Simulation summary

| Formula | Space group | Functional | Result |
|---|---|---|---|
| Y2MgPdO6 | P2_1/c | r2SCAN | EFG tensor eigenvalue V_zz for Y -8.21 ×10²¹ V/m²; quadrupole asymmetry parameter for yttrium 0.46; EFG tensor eigenvalue V_zz for Mg -0.37 ×10²¹ V/m²; quadrupole asymmetry parameter for magnesium 0.81; absolute value of the nuclear quadrupole coupling constant of magnesium 1.79 MHz; frequency of the uppermost Mg NQR line 0.490 MHz |
| CeRuSi | P4/nmm | r2SCAN | worst-axis ρ_0λ 16.7 ×10⁻¹⁶ Ω m²; spin polarization of the current -28 % |
| Zr6FeSe2 | P-62m | r2SCAN | zirconium 4d occupation number per atom 3.2; occupied Zr 4d band center relative to the Fermi level -1.86 eV; iron 3d occupation number per atom 6.8; occupied Fe 3d band center relative to the Fermi level -2.18 eV; selenium 4p occupation number per atom 4.4; occupied Se 4p band center relative to the Fermi level -5.61 eV |
| BaSr2MnSe4 | Cmcm | r²SCAN+rVV10 | C44 10.6 GPa; C55 24.0 GPa; C66 32.4 GPa |